First-principles data

compound  symmetry  case  method  largest phase-matched effective d at 1064 nm [pm/V]  phase-matched d²/n³ at 1064 nm [pm²/V²]  powder's d at 1064 nm [pm/V]  largest d for like polarisations at 1064 nm [pm/V]
monoclinic Rb2KSiHS3  #8  wavelength: 1064  at 1064 nm, LDA carried to HSE06's gap by Miller's rule  2.71  1.191  2.25  3.37